Calculated properties

| formula | symmetry | case | functional | direction-averaged surface stress (tensile positive) [N/m] |
|---|---|---|---|---|
| FeRh4Ge2 | R-3m | (0001) surface, ending in Rh over Ge | r2SCAN | 0.0 |